| compound | symmetry | system | functional | remark | result | measured |
|---|---|---|---|---|---|---|
| In₂Zr₈C₃N₃ | P-3m1, #164 | neutral indium vacancy (V_In), supercell size: 48 atoms | PBEsol | - | electronic density of states near the Fermi level (within about 0.4 eV) 0.348 states/eV per atom | - |
| Ta3V2C5 | R-3m | neutral Ta vacancy (site 1 of 2), 40-atom cell | optB88-vdW | - | electronic density of states near the Fermi level (within about 0.4 eV) 0.365 states/eV per atom | - |
| perovskite CrCaO₃ | - | - | vdW-DF-C09 | not the ground state | electronic density of states near the Fermi level (within about 0.4 eV) 0.529 states/eV per atom; degree of spin polarisation around EF 93.21 %; largest on-site spin moment 1.850 Bohr magnetons | ordered moment 1.09 μB (orthorhombic perovskite, for Cr) |
| Mo₂Ta₂S₅Se₃ | P3m1, #156 | neutral selenium vacancy (V_Se) (site 2 of 3), supercell size: 48 atoms | MVS | doubtful: the cells may differ in a second way, such as a distortion that only some of them made, so their differences needn't come from the stated change | electronic density of states near the Fermi level (within about 0.4 eV) 0.379 states/eV per atom | - |
| Fe5Co4Si3 | Imm2 | - | r2SCAN | - | electronic density of states near the Fermi level (within about 0.4 eV) 0.350 states/eV per atom; degree of spin polarisation around EF 19.95 %; Voigt–Reuss–Hill shear modulus 124.2 GPa; E_Hill 317.9 GPa; largest on-site spin moment 2.927 Bohr magnetons; enthalpy of mixing ΔH_mix from the Fm-3m end members Fe₃Si and Co₃Si -144.2 meV atom⁻¹ | - |
| Co4Pd5Ni4 | I4/m | - | optPBE-vdW | - | electronic density of states near the Fermi level (within about 0.4 eV) 1.201 states/eV per atom; degree of spin polarisation around EF -66.42 %; largest on-site spin moment 1.839 Bohr magnetons | - |
| Mo₃W₅ | P4/mmm, #123 | neutral tungsten vacancy (V_W) (site 2 of 3), supercell size: 32 atoms | PBEsol | - | electronic density of states near the Fermi level (within about 0.4 eV) 0.594 states/eV per atom | - |
| Hf3Zr5N8 | R-3m | Ti substituting for Zr (site 3 of 3), 1 in 10 | r2SCAN | - | electronic density of states near the Fermi level (within about 0.4 eV) 0.316 states/eV per atom | - |
| ZrTiMoCu | F-43m | - | r2SCAN | - | electronic density of states near the Fermi level (within about 0.4 eV) 0.740 states/eV per atom | - |
| Y4Zn3Al | Pmmm | neutral C interstitial, 32-atom cell | r2SCAN | - | electronic density of states near the Fermi level (within about 0.4 eV) 0.684 states/eV per atom | - |
| ScLuMgB₆ | P-6m2, #187 | - | PBEsol | - | electronic density of states near the Fermi level (within about 0.4 eV) 0.252 states/eV per atom; Voigt–Reuss–Hill shear modulus 172.1 GPa; E_Hill 390.9 GPa; maximum zone-centre vibrational frequency of the computational cell 755.5 cm-1; enthalpy of mixing ΔH_mix from the P6/mmm end members MgSc₂B₆ and MgLu₂B₆ 3.525 meV atom⁻¹; Poisson's ratio (Hill) 0.136 | - |
| Hf₂CN | R3m, #160 | neutral nitrogen vacancy (V_N), supercell size: 28 atoms | PBEsol | - | electronic density of states near the Fermi level (within about 0.4 eV) 0.400 states/eV per atom | - |
| TlPd₃H | Pm-3m, #221 | neutral palladium vacancy (V_Pd), supercell size: 40 atoms | vdW-DF-C09 | - | electronic density of states near the Fermi level (within about 0.4 eV) 0.138 states/eV per atom | - |
| In₃Pt₁₂Zr | P4/mmm, #123 | cadmium-on-indium substitution (Cd_In) (site 2 of 2), site fraction 1/6 | r2SCAN | - | electronic density of states near the Fermi level (within about 0.4 eV) 0.595 states/eV per atom | - |
| MnSbTe | - | neutral antimony vacancy (V_Sb) in a sheet, supercell size: 36 atoms | PBEsol | - | electronic density of states near the Fermi level (within about 0.4 eV) 0.604 states/eV per atom; degree of spin polarisation around EF -19.37 %; total magnetic moment per cell 31.03 Bohr magnetons; largest on-site spin moment 2.969 Bohr magnetons | - |
| Ta₂TiK₃O₉ | P-3m1, #164 | neutral oxygen interstitial (Oᵢ), supercell size: 30 atoms | r2SCAN-L | - | electronic density of states near the Fermi level (within about 0.4 eV) 0.247 states/eV per atom | - |